Calculated properties

formula & symmetry & method & calculated E$_{g}$ (monolayer) [eV] \\
\hline
triclinic MnPO$_{3}$F·2H$_{2}$O & #2 & hybrid DFT (HSE06) & 5.00 \\
UO2Cl & Cmcm & hybrid DFT (HSE06) & 3.27 \\